Relaxed structures from a DFT study of interstitial O near the interface of amorphous HfO2 on amorphous InGaZnO4

They can include metastable forms and reference structures, such as a clean host or a free molecule. Learned potentials proposed many of the starting structures, and made any amorphous part.

A periodic cell (Ga20Hf40In20O161Zn20, charge -1, net moment 1 μB), relaxed in r2SCAN:
261
Lattice="11 0 0 0 11 0 0 0 26.3517" pbc="T T T"
O 7.864 1.036 0.049
O 6.066 8.381 0.053
In 1.731 9.305 0.233
O 5.152 0.069 0.45
O 4.366 5.696 0.416
Ga 0.864 4.337 0.718
O 3.45 8.265 0.658
In 9.508 2.181 0.898
O 10.362 5.576 0.886
Zn 5.236 2.007 1.017
O 0.246 7.937 1.102
O 7.605 9.771 1.513
Zn 7.005 7.505 1.555
O 7.188 5.431 1.677
In 4.834 9.575 1.85
In 9.685 9.581 1.848
O 0.727 10.293 1.814
In 1.858 1.039 1.915
O 0.738 2.845 1.98
O 1.846 5.36 1.983
Zn 7.29 0.607 2.076
O 3.643 2.145 2.197
In 3.644 6.594 2.2
O 6.662 2.474 2.304
Ga 8.988 5.51 2.259
O 8.821 7.47 2.256
Ga 0.666 6.768 2.478
O 9.274 0.819 2.605
O 9.213 3.651 2.673
O 5.389 7.717 2.702
O 3.154 10.447 2.816
Zn 2.948 3.762 2.915
Zn 6.191 4.242 2.921
O 1.997 7.831 3.127
O 5.862 10.966 3.323
O 4.484 4.894 3.452
O 10.468 5.932 3.638
Ga 1.558 9.609 3.586
Zn 4.184 0.905 3.735
In 0.099 3.835 3.799
Zn 8.087 2.44 3.88
O 10.386 9.293 3.901
O 1.17 0.632 4.09
O 7.685 6.01 4.459
In 9.146 7.622 4.504
In 10.119 0.372 4.607
O 1.992 3.999 4.601
In 5.767 7.338 4.737
Ga 6.577 10.31 4.894
O 6.713 3.334 5.012
O 3.66 6.84 4.993
O 7.407 8.696 5.001
O 4.796 9.347 4.981
O 8.084 0.71 5.187
O 10.186 2.651 5.213
O 3.727 1.715 5.408
O 1.946 9.439 5.466
In 3.652 4.855 5.552
Ga 7.27 4.877 5.843
In 1.978 0.632 6.08
Zn 5.397 2.216 6.091
Ga 3.037 8.105 6.118
O 5.667 5.691 6.282
O 6.008 0.168 6.463
O 9.932 7.53 6.468
O 10.898 10.777 6.508
Zn 0.39 8.817 6.758
Ga 10.63 3.081 6.95
Ga 7.716 1.014 7.057
O 4.662 8.456 7.057
O 0.087 4.789 7.447
O 8.34 4.931 7.36
O 1.836 7.48 7.402
Ga 4.843 10.212 7.524
O 0.988 1.944 7.619
O 3.308 4.527 7.586
Ga 9.774 6.121 7.581
O 6.458 2.338 7.708
O 3.101 10.786 7.724
O 9.181 2.2 7.766
Zn 5.596 6.917 7.768
Zn 1.767 5.667 8.059
O 8.417 10.656 8.119
In 10.37 0.427 8.451
O 7.224 7.27 8.736
O 0.575 9.578 8.85
In 7.8 3.511 8.909
O 5.702 10.458 9.127
Zn 2.02 2.276 9.172
Ga 4.19 4.549 9.287
O 4.525 6.443 9.31
O 10.25 6.709 9.329
In 7.533 9.213 9.264
Ga 2.358 10.013 9.26
Zn 5.51 1.446 9.452
O 3.925 2.694 9.566
O 6.1 4.487 10.042
O 3.616 8.93 10.032
O 2.392 5.42 10.117
Ga 10.883 8.365 10.072
O 2.163 0.481 10.312
O 7.193 1.99 10.271
O 10.093 0.964 10.428
Ga 3.147 7.164 10.549
O 9.046 3.995 10.557
In 6.328 6.607 10.592
O 9.257 9.062 10.612
Ga 9.635 5.719 10.773
O 1.338 2.774 10.957
O 1.37 7.913 11.081
O 6.479 8.791 11.11
Ga 4.921 9.897 11.088
In 8.298 0.656 11.349
O 5.087 0.729 11.362
Zn 0.649 0.625 11.569
In 3.387 1.856 11.589
Ga 1.698 4.433 11.635
O 8.188 6.439 11.64
Zn 6.732 3.336 11.703
O 10.995 5.236 11.913
O 4.534 6.775 11.916
O 3.487 3.939 12.146
In 9.854 3.239 12.419
In 8.564 8.457 12.554
O 0.274 9.966 12.569
O 4.228 9.457 12.773
O 7.919 2.179 12.883
Ga 4.454 5.242 12.9
Ga 1.042 8.338 12.963
O 8.072 10.518 13.026
O 10.763 1.573 13.201
O 6.178 4.536 13.151
O 2.627 1.026 13.335
O 2.002 6.702 13.45
O 10.377 7.499 13.374
Zn 5.494 8.258 13.455
O 1.172 3.93 13.594
Zn 7.759 5.798 13.711
O 7.194 7.628 13.84
Zn 10.252 10.732 13.946
O 9.382 4.601 13.98
Hf 0.212 5.732 14.127
Zn 3.274 10.333 14.152
Hf 1.413 2.136 14.463
Hf 7.41 0.979 14.614
O 4.246 5.517 14.731
O 1.841 8.867 14.738
O 5.643 2.263 15.056
Hf 2.978 7.143 15.267
O 4.698 8.223 15.305
Hf 5.668 4.241 15.394
O 8.956 10.888 15.387
O 0.66 0.327 15.518
O 8.414 2.362 15.717
O 7.339 5.211 15.675
O 6.083 10.838 15.716
O 2.866 2.626 15.846
O 1.635 5.663 15.829
O 0.071 2.804 15.928
O 10.186 6.021 15.913
O 3.346 10.74 16.057
Hf 9.186 4.269 16.191
Hf 4.515 1.273 16.517
Hf 9.99 1.161 16.571
Hf 1.297 9.745 16.708
Hf 5.829 9.043 16.759
O 7.507 8.056 16.914
O 2.393 7.86 17.134
O 10.796 8.266 17.123
O 5.375 4.268 17.328
Hf 0.59 6.419 17.447
Hf 1.758 3.359 17.479
O 10.878 4.344 17.652
O 10.472 10.608 17.815
O 5.081 7.402 17.893
O 5.841 1.467 18.03
O 8.3 4.611 17.956
Hf 6.738 6.105 18.136
Hf 9.029 8.756 18.129
O 9.319 1.98 18.3
O 3.46 2.282 18.262
O 2.243 10.269 18.343
O 5.096 9.915 18.514
O 7.948 10.404 18.549
O 1.015 1.983 18.65
O 2.106 5.15 18.552
Hf 3.536 8.498 19.004
Hf 5.21 3.213 19.149
O 8.111 7.181 19.185
Hf 9.819 3.776 19.301
O 10.576 6.133 19.314
Hf 9.661 0.417 19.64
Hf 6.3 0.246 19.743
Hf 2.548 0.842 19.677
O 5.831 5.29 19.684
O 1.65 7.774 19.678
O 9.966 8.952 19.963
O 6.834 2.498 20.16
O 4.548 1.266 20.365
Hf 1.376 5.77 20.375
O 8.62 4.771 20.532
O 0.509 0.169 20.602
O 4.253 7.587 20.645
O 2.99 9.922 20.605
O 0.415 4.035 20.715
O 9.682 2.201 20.765
O 4.154 3.826 20.782
O 8.098 0.17 20.914
Hf 9.248 6.677 20.909
Hf 0.781 9.123 21.036
O 2.26 1.997 21.375
O 5.976 9.914 21.431
Hf 4.664 5.714 21.586
Hf 7.526 3.53 21.738
O 0.149 7.021 21.745
O 7.893 7.816 21.841
Hf 0.372 2.239 21.875
O 2.539 5.933 21.983
Hf 4.173 9.219 22.25
Hf 4.115 2.325 22.318
O 6.506 5.195 22.271
Hf 7.9 9.766 22.381
O 2.07 8.683 22.592
O 10.07 9.549 22.554
O 4.018 0.216 22.83
O 6.147 2.41 22.867
O 8.951 5.634 22.854
O 5.087 7.377 23.081
O 4.142 4.281 23.202
O 8.692 2.897 23.268
O 0.598 0.809 23.439
O 0.39 3.397 23.515
Hf 1.514 6.963 23.458
Hf 7.244 6.714 23.558
O 8.506 0.108 23.997
O 7.272 8.752 24.095
O 3.25 2.112 24.284
Hf 9.672 4.42 24.361
Hf 10.387 10.411 24.372
O 3.948 9.253 24.494
O 6.106 0.293 24.555
Hf 7.29 1.981 24.584
O 0.081 6.017 24.604
O 2.939 6.329 24.687
Hf 4.106 0.229 24.867
O 5.886 5.817 24.872
O 0.601 8.618 24.876
Hf 1.184 2.052 25.002
Hf 3.99 4.331 25.172
O 8.48 6.324 25.255
Hf 4.574 7.404 25.315
O 8.227 3.586 25.63
O 5.553 3.041 25.722
Hf 7.255 10.011 25.78
O 10.765 0.806 25.9
O 10.732 3.335 25.919
Hf 10.142 7.263 25.885
O 9.295 9.242 25.902
O 2.245 3.68 26
O 2.356 0.383 26.091
Zn 6.833 4.813 26.249

A periodic cell (Ga20Hf40In20O161Zn20), relaxed in r2SCAN:
261
Lattice="11 0 0 0 11 0 0 0 26.3517" pbc="T T T"
O 7.854 1.135 0.113
O 6.047 8.445 0.138
In 1.681 9.382 0.326
O 4.403 5.783 0.422
O 5.083 0.158 0.526
Ga 0.854 4.35 0.609
O 3.444 8.387 0.732
Zn 5.163 2.096 0.911
In 9.599 2.145 0.887
O 10.376 5.635 0.902
O 0.138 8.028 1.164
O 7.638 9.807 1.522
Zn 6.961 7.559 1.648
O 7.188 5.47 1.652
O 0.626 2.861 1.843
O 1.854 5.366 1.833
In 4.872 9.647 1.891
In 9.7 9.581 1.901
Zn 7.304 0.678 2.066
In 1.83 1.121 2.087
O 3.567 2.337 2.083
In 3.625 6.653 2.147
O 0.874 10.263 2.126
Ga 8.977 5.487 2.258
Ga 0.579 6.646 2.392
O 8.758 7.481 2.382
O 9.3 0.763 2.606
O 6.329 2.401 2.552
O 9.112 3.589 2.584
Zn 6.172 4.317 2.847
O 5.302 7.811 2.848
Zn 2.929 3.943 2.853
O 1.948 7.665 3.088
O 3.366 10.869 3.066
O 5.932 10.902 3.365
O 4.517 5.008 3.464
Zn 4.676 1.489 3.581
O 10.401 5.838 3.61
In 0.088 3.669 3.769
Ga 1.325 9.186 3.87
Zn 8.108 2.582 3.988
O 10.331 9.289 4.022
O 1.003 1.413 4.138
O 2.846 10.287 4.312
O 1.92 4.182 4.499
O 7.566 5.947 4.515
In 9.015 7.543 4.54
In 10.164 0.48 4.567
In 5.607 7.158 4.824
Ga 6.818 10.359 4.839
O 7.19 8.613 5.025
O 6.725 3.271 5.133
O 8.152 0.66 5.24
O 9.867 2.861 5.223
O 3.528 6.694 5.176
O 3.814 2.188 5.276
In 3.642 4.628 5.579
O 1.511 8.737 5.703
In 2.07 0.954 5.907
Ga 7.224 4.826 5.934
O 5.878 0.129 6.239
Zn 5.429 2.183 6.205
O 5.606 5.589 6.385
Ga 2.855 7.787 6.449
O 0.011 10.962 6.422
O 9.721 7.556 6.529
O 4.652 8.426 6.762
Zn 10.969 9.008 6.779
Ga 10.479 3.169 6.934
Ga 7.735 0.949 7.101
O 8.273 4.871 7.448
O 10.936 4.866 7.444
Ga 4.8 10.148 7.37
O 0.97 2.134 7.529
O 3.051 10.79 7.462
O 3.28 4.379 7.625
Ga 9.584 6.175 7.694
O 6.473 2.18 7.781
O 9.149 2.183 7.806
Zn 5.572 6.961 7.773
O 8.526 10.561 8.02
Zn 1.648 5.312 8.133
O 2.098 7.248 8.059
In 10.429 0.523 8.437
O 7.238 7.258 8.693
O 0.484 9.57 8.724
O 5.741 10.418 8.892
In 7.752 3.447 8.996
Zn 2.006 2.381 9.127
Ga 2.296 10.099 9.052
In 7.504 9.221 9.235
Ga 4.204 4.512 9.335
O 4.529 6.43 9.314
O 10.153 6.743 9.383
Zn 5.492 1.323 9.464
O 3.943 2.642 9.556
O 3.545 8.992 9.819
Ga 2.833 7.21 9.855
O 6.093 4.453 10.049
O 2.038 0.529 10.107
O 2.393 5.311 10.088
Ga 10.805 8.427 10.057
O 7.154 1.904 10.345
O 10.1 0.994 10.415
O 9.003 3.982 10.62
In 6.338 6.598 10.594
O 9.204 9.15 10.634
Ga 9.631 5.704 10.835
O 1.322 7.894 10.943
O 1.374 2.778 10.966
O 6.412 8.805 11.026
Ga 4.783 9.745 11.095
O 4.951 0.566 11.244
In 8.345 0.576 11.371
Zn 0.667 0.621 11.54
In 3.368 1.834 11.532
Ga 1.757 4.436 11.686
O 8.195 6.464 11.666
Zn 6.795 3.282 11.763
O 0.014 5.19 11.917
O 3.559 3.906 12.127
O 4.861 6.715 12.073
In 9.889 3.202 12.448
O 0.348 9.93 12.514
In 8.603 8.442 12.61
O 4.124 9.304 12.756
O 7.997 2.111 12.903
Ga 4.559 5.174 12.907
Ga 1.129 8.283 12.873
O 8.053 10.472 13.049
O 10.831 1.537 13.195
O 6.265 4.418 13.237
O 2.659 0.985 13.289
O 10.438 7.486 13.333
O 2.033 6.655 13.395
Zn 5.491 8.11 13.411
O 1.225 3.916 13.595
Zn 7.761 5.8 13.754
O 7.255 7.644 13.916
O 9.407 4.586 13.992
Zn 10.399 10.682 13.964
Hf 0.23 5.721 14.122
Zn 3.284 10.286 14.128
Hf 1.486 2.117 14.449
Hf 7.483 0.922 14.628
O 4.266 5.431 14.744
O 1.854 8.81 14.72
O 5.699 2.202 15.079
Hf 3.014 7.094 15.222
O 4.737 8.156 15.286
Hf 5.701 4.182 15.41
O 9.056 10.855 15.369
O 0.736 0.29 15.508
O 8.488 2.329 15.721
O 7.36 5.191 15.728
O 6.149 10.788 15.731
O 2.934 2.579 15.836
O 1.659 5.641 15.805
O 0.158 2.769 15.923
O 10.214 6.003 15.915
O 3.399 10.678 16.028
Hf 9.215 4.247 16.197
Hf 4.569 1.207 16.514
Hf 10.066 1.138 16.57
Hf 5.874 8.982 16.718
Hf 1.354 9.693 16.689
O 7.561 8.021 16.914
O 2.449 7.817 17.111
O 10.846 8.234 17.131
O 5.414 4.237 17.352
Hf 0.638 6.386 17.436
Hf 1.801 3.318 17.463
O 10.919 4.312 17.641
O 10.515 10.575 17.82
O 5.129 7.359 17.89
O 5.884 1.434 18.034
O 8.348 4.579 17.98
Hf 6.777 6.059 18.125
Hf 9.073 8.725 18.123
O 9.368 1.963 18.287
O 3.497 2.238 18.255
O 2.298 10.231 18.326
O 2.147 5.112 18.543
O 5.142 9.88 18.483
O 1.056 1.938 18.631
O 8.002 10.376 18.562
Hf 3.594 8.46 18.971
Hf 5.233 3.179 19.146
O 8.145 7.149 19.181
Hf 9.861 3.769 19.301
O 10.625 6.091 19.319
Hf 9.691 0.407 19.623
Hf 6.336 0.215 19.722
Hf 2.585 0.808 19.658
O 5.884 5.248 19.702
O 1.702 7.739 19.656
O 10.007 8.859 19.979
O 6.866 2.474 20.149
O 4.582 1.243 20.364
Hf 1.419 5.735 20.364
O 0.533 0.126 20.596
O 8.69 4.769 20.57
O 4.292 7.559 20.628
O 3.019 9.889 20.594
O 9.73 2.179 20.737
O 0.477 3.998 20.711
O 4.177 3.807 20.785
O 8.13 0.155 20.915
Hf 9.286 6.714 20.895
Hf 0.845 9.084 20.993
O 2.293 1.948 21.371
O 5.996 9.909 21.423
Hf 4.697 5.701 21.568
Hf 7.528 3.537 21.699
O 0.198 7.015 21.739
O 7.906 7.843 21.843
Hf 0.406 2.21 21.855
O 2.573 5.927 21.989
Hf 4.202 9.216 22.235
Hf 4.134 2.3 22.313
O 6.532 5.202 22.288
Hf 7.907 9.785 22.392
O 2.087 8.689 22.598
O 10.042 9.542 22.591
O 4.064 0.205 22.837
O 6.169 2.407 22.871
O 8.983 5.703 22.869
O 5.096 7.395 23.069
O 8.731 2.883 23.191
O 4.162 4.27 23.206
Hf 1.55 6.964 23.442
O 0.606 0.804 23.465
O 0.433 3.387 23.481
Hf 7.255 6.749 23.538
O 8.498 0.138 24.048
O 7.22 8.789 24.116
O 3.246 2.07 24.28
Hf 9.723 4.403 24.257
Hf 10.401 10.404 24.372
O 3.96 9.263 24.497
O 6.099 0.342 24.647
Hf 7.317 2.015 24.556
O 0.11 6.025 24.608
O 2.975 6.37 24.705
Hf 4.097 0.225 24.884
O 5.886 5.878 24.861
O 0.625 8.65 24.92
Hf 1.218 2.036 25.007
Hf 4.01 4.405 25.156
O 8.463 6.438 25.274
Hf 4.602 7.464 25.312
O 8.224 3.668 25.499
O 5.578 3.13 25.707
O 10.713 3.343 25.847
Hf 10.151 7.295 25.85
Hf 7.29 10.036 25.793
O 2.249 3.719 25.913
O 9.296 9.269 25.897
O 10.802 0.769 25.96
O 2.355 0.389 26.149
Zn 6.91 4.91 26.182

A periodic cell (Ga20Hf40In20O161Zn20), relaxed in r2SCAN:
261
Lattice="11 0 0 0 11 0 0 0 26.3517" pbc="T T T"
O 7.901 1.097 0.072
O 6.049 8.373 0.08
In 1.7 9.292 0.233
O 4.359 5.674 0.414
O 5.192 0.053 0.474
O 3.407 8.217 0.631
Ga 0.826 4.335 0.695
In 9.618 2.115 0.932
O 10.33 5.554 0.883
Zn 5.178 1.995 1.009
O 0.211 7.924 1.117
Zn 6.949 7.371 1.518
O 7.551 9.828 1.575
O 7.144 5.303 1.705
In 1.827 1.02 1.846
In 4.807 9.48 1.758
O 0.701 10.269 1.833
In 9.647 9.533 1.864
Zn 7.327 0.649 2.006
O 0.665 2.813 1.954
O 1.815 5.325 1.989
O 3.573 2.154 2.158
In 3.637 6.54 2.197
O 8.755 7.432 2.214
Ga 8.955 5.478 2.254
Ga 0.66 6.756 2.472
O 6.41 2.202 2.583
O 9.281 0.812 2.655
O 9.167 3.617 2.679
O 5.379 7.659 2.69
O 3.166 10.455 2.707
Zn 2.922 3.751 2.933
Zn 6.202 4.134 3.011
O 2.002 7.814 3.106
O 4.475 4.842 3.469
O 10.451 5.918 3.621
Ga 1.639 9.607 3.554
O 5.673 10.615 3.585
Zn 4.14 0.949 3.672
In 0.091 3.833 3.789
O 10.334 9.265 3.908
Zn 8.162 2.425 3.96
O 1.228 0.617 4.079
O 7.692 6.018 4.446
In 9.17 7.574 4.515
In 10.192 0.341 4.6
O 1.973 4.017 4.615
O 4.979 9.667 4.608
In 5.767 7.413 4.74
O 3.68 6.892 4.945
O 6.755 3.361 5.02
O 7.45 8.651 5.111
Ga 6.852 10.333 5.07
O 10.188 2.637 5.205
O 8.159 0.717 5.251
O 3.765 1.711 5.384
O 2.02 9.438 5.434
In 3.664 4.889 5.537
Ga 7.272 4.922 5.856
In 2.025 0.628 6.08
Zn 5.421 2.227 6.083
Ga 3.018 8.067 6.151
O 5.667 5.737 6.264
O 6.055 0.188 6.503
O 9.976 7.515 6.467
O 10.95 10.765 6.505
O 4.735 8.494 6.849
Zn 0.405 8.819 6.773
Ga 10.651 3.079 6.944
Ga 7.741 1.069 7.149
O 0.098 4.783 7.448
O 8.347 4.953 7.366
O 1.844 7.467 7.424
Ga 4.869 10.192 7.521
O 1.012 1.942 7.604
O 3.326 4.542 7.563
Ga 9.793 6.122 7.596
O 6.467 2.387 7.707
O 3.127 10.76 7.715
O 9.205 2.221 7.788
Zn 5.583 6.976 7.754
Zn 1.769 5.641 8.089
O 8.452 10.658 8.116
In 10.408 0.426 8.454
O 7.215 7.298 8.724
O 0.594 9.571 8.844
In 7.804 3.553 8.929
O 5.723 10.458 9.118
Zn 2.025 2.289 9.172
Ga 4.207 4.562 9.272
O 4.525 6.462 9.284
O 10.266 6.712 9.337
In 7.558 9.227 9.281
Ga 2.373 10.02 9.267
Zn 5.51 1.453 9.461
O 3.933 2.708 9.554
O 6.103 4.506 10.041
O 3.642 8.934 10.012
O 2.402 5.422 10.106
Ga 10.899 8.37 10.082
O 2.166 0.494 10.298
O 7.203 1.997 10.258
O 10.113 0.963 10.422
Ga 3.157 7.17 10.544
O 9.051 4.008 10.572
In 6.331 6.626 10.584
O 9.275 9.066 10.616
Ga 9.64 5.734 10.788
O 1.346 2.784 10.952
O 1.393 7.927 11.08
O 6.489 8.803 11.114
Ga 4.93 9.9 11.095
O 5.083 0.735 11.35
In 8.319 0.678 11.351
Zn 0.661 0.631 11.577
In 3.39 1.871 11.59
Ga 1.703 4.442 11.636
O 8.188 6.457 11.636
Zn 6.741 3.346 11.707
O 0.008 5.252 11.914
O 4.538 6.779 11.9
O 3.489 3.949 12.148
In 9.864 3.252 12.435
In 8.573 8.468 12.561
O 0.282 9.968 12.567
O 4.23 9.461 12.773
O 7.923 2.191 12.878
Ga 4.458 5.254 12.897
Ga 1.053 8.343 12.968
O 8.072 10.529 13.018
O 6.18 4.547 13.149
O 10.763 1.574 13.199
O 2.623 1.027 13.325
O 10.385 7.506 13.371
O 2.01 6.707 13.45
Zn 5.503 8.275 13.466
O 1.165 3.93 13.591
Zn 7.756 5.81 13.714
O 7.201 7.641 13.845
Zn 10.26 10.733 13.947
O 9.382 4.617 13.979
Hf 0.217 5.74 14.13
Zn 3.274 10.338 14.153
Hf 1.416 2.138 14.465
Hf 7.411 0.983 14.611
O 4.25 5.527 14.727
O 1.845 8.871 14.741
O 5.643 2.267 15.052
Hf 2.983 7.147 15.27
O 4.699 8.233 15.309
Hf 5.667 4.245 15.39
O 8.955 10.89 15.383
O 0.661 0.328 15.516
O 8.417 2.369 15.707
O 7.336 5.218 15.675
O 6.085 10.845 15.719
O 2.867 2.631 15.844
O 1.637 5.668 15.829
O 0.074 2.806 15.927
O 10.186 6.028 15.912
O 3.346 10.746 16.059
Hf 9.183 4.276 16.187
Hf 4.516 1.279 16.515
Hf 9.988 1.165 16.565
Hf 1.295 9.747 16.709
Hf 5.828 9.052 16.763
O 7.505 8.061 16.915
O 2.391 7.865 17.138
O 10.794 8.271 17.125
O 5.372 4.272 17.324
Hf 0.588 6.423 17.443
Hf 1.755 3.361 17.477
O 10.876 4.348 17.647
O 10.465 10.611 17.818
O 5.075 7.408 17.893
O 5.838 1.47 18.035
O 8.296 4.619 17.953
Hf 6.73 6.11 18.131
Hf 9.027 8.76 18.128
O 9.312 1.989 18.287
O 3.457 2.284 18.262
O 2.241 10.271 18.347
O 5.092 9.919 18.523
O 2.103 5.151 18.553
O 7.944 10.407 18.556
O 1.013 1.987 18.655
Hf 3.53 8.502 19.001
Hf 5.204 3.218 19.143
O 8.099 7.187 19.185
Hf 9.811 3.788 19.292
O 10.572 6.135 19.312
Hf 9.648 0.429 19.632
Hf 6.293 0.249 19.743
Hf 2.54 0.847 19.676
O 5.821 5.294 19.682
O 1.647 7.776 19.684
O 9.96 8.927 19.973
O 6.825 2.506 20.164
O 4.542 1.27 20.371
Hf 1.368 5.768 20.37
O 8.618 4.786 20.531
O 0.49 0.169 20.603
O 4.248 7.596 20.648
O 2.972 9.924 20.614
O 9.673 2.209 20.74
O 0.408 4.036 20.717
O 4.144 3.828 20.777
O 8.092 0.171 20.922
Hf 9.238 6.7 20.897
Hf 0.779 9.124 21.033
O 2.25 1.992 21.387
O 5.965 9.92 21.442
Hf 4.658 5.716 21.575
Hf 7.528 3.541 21.728
O 0.14 7.021 21.748
Hf 0.354 2.241 21.862
O 7.881 7.827 21.854
O 2.531 5.934 21.981
Hf 4.163 9.218 22.244
Hf 4.111 2.333 22.308
O 6.496 5.202 22.269
Hf 7.883 9.773 22.389
O 2.056 8.684 22.608
O 10.048 9.548 22.572
O 4.014 0.223 22.836
O 6.155 2.425 22.883
O 8.933 5.639 22.855
O 5.069 7.378 23.08
O 8.739 2.864 23.213
O 4.134 4.278 23.197
O 0.571 0.807 23.44
Hf 1.494 6.955 23.447
O 0.409 3.401 23.506
Hf 7.228 6.719 23.559
O 8.499 0.119 24.026
O 7.242 8.77 24.115
O 3.247 2.123 24.293
Hf 9.665 4.418 24.325
Hf 10.381 10.404 24.376
Hf 7.335 1.98 24.549
O 3.962 9.258 24.496
O 6.11 0.314 24.581
O 0.063 6.015 24.614
O 2.921 6.319 24.687
Hf 4.111 0.233 24.856
O 5.865 5.82 24.867
O 0.566 8.618 24.886
Hf 1.181 2.058 24.974
Hf 3.962 4.318 25.165
O 8.445 6.373 25.26
Hf 4.551 7.39 25.285
O 8.165 3.644 25.513
O 5.521 3.048 25.773
Hf 7.233 10.02 25.796
O 10.81 0.786 25.926
O 10.695 3.319 25.895
Hf 10.111 7.256 25.89
O 9.267 9.261 25.948
O 2.212 3.679 25.998
O 2.37 0.357 26.084
Zn 6.762 4.775 26.245
